We ran PBEsol on Hf4IrAuSi4 (space group No. 83) and found that its spectral reflectance at 589 nm is 48.58 %, its real refractive index (589 nm) is 3.697, its absorption index k at 589 nm is 2.588, its real refractive index (193 nm) is 2.139 and its absorption index k at 193 nm is 2.565.

We ran SG4 on Pd substituting for Cu in Au5Cu2InSn8 (space group P-1) (1 in 4) and found that its density of states within about 0.4 eV of the Fermi energy is 0.386 states/eV per atom.

When the neutral sulfur vacancy (site 4 of 7) in Hf3ZrS7Se (space group No. 156) (vs. pure elements, 36 atoms/cell) is calculated with SevenNet-0+D3(BJ) (machine-learned potential), the formation energy is 3.35 eV.

When titanium monosilicide (100) (space group No. 65) (12.6 Å thick film) is calculated with r²SCAN, the ⟨d_NN⟩ is 2.624 Å, the geometric slab thickness excluding atomic radii is 10.98 Å and the separation of the closest pair of atoms is 2.602 Å.

When a chlorine substitutional on selenium (site 3 of 5) in HfZr4Se10 (space group No. 12) (1/30 substitution) is calculated with r2SCAN+D3(BJ), the lattice constant a is 14.01 Å, the b lattice parameter is 3.765 Å, the c is 14.44 Å, the average bond length at the dopant site (3 nearest neighbors) is 2.719 Å and the volumetric strain based on volume per atom is -0.388 %.

We ran r2SCAN+SOC on Hf substituting for V in AlB2-type VB2 (space group P6/mmm) (1 in 8) and found that its density of states within about 0.4 eV of the Fermi energy is 0.380 states/eV per atom.

When an iodine substitutional on tellurium (4-fold site) in K6InTe4Cl (space group No. 186) (1/8 substitution) is calculated with r2SCAN+D3(BJ)-ATM, the net spin magnetization integrated over the cell is 1 μ_B and the maximum spin magnetic moment on a single atom is 0.248 μ_B.

We ran r²SCAN on an antimony substitutional on indium in wolframite-type indium orthovanadate (1/4 substitution) (remark: doubtful) and found that its calculated largest energy gap near the Fermi level is 1.244 eV.

When a chromium substitutional on hafnium in Th3P4-type trihafnium tetranitride (1/12 substitution) is calculated with LDA (remark: doubtful: it includes the strain energy of another functional's geometry), the substitution energy is 5.03 eV.

We ran HLE17 on a tantalum substitutional on lutetium in scheelite-type lutetium vanadate (1/4 substitution) (remark: doubtful) and found that its net spin magnetization integrated over the cell is 0.000 μ_B and its maximum spin magnetic moment on a single atom is 1.024 μ_B.

We ran PET-OMat-S (machine-learned potential) on MgHfNiZn (110) (space group No. 216) (11.1 Å thick film) and found that its surface energy σ is 1.37 J/m^2.

When the neutral aluminum vacancy (site 4 of 4) in InGa2Al5N8 (space group No. 25) (vs. pure elements, 32 atoms/cell) is calculated with AM05 (remark: doubtful: it includes the strain energy of another functional's geometry), the formation energy is 7.25 eV.